First-principles data

scalar-relativistic LDA run on single gas-phase pair of neutral He and Ca atoms, lowest-energy electronic solution found, classical scattering integral over the repulsive part of the pair potential, energy as E_CM (remark: not checked against measurements) finished: σ_m at 100 eV = 1.30 Å², σ_m at 300 eV = 0.582 Å², σ_m at 1000 eV = 0.206 Å², σ_m at 3000 eV = 0.0618 Å²
scalar-relativistic LDA run on single gas-phase pair of neutral Nb and I atoms, lowest-energy electronic solution found, classical scattering integral over the repulsive part of the pair potential, energy as E_CM (remark: not checked against measurements) finished: σ_m at 100 eV = 5.62 Å², σ_m at 300 eV = 3.52 Å², σ_m at 1000 eV = 1.91 Å², σ_m at 3000 eV = 1.03 Å²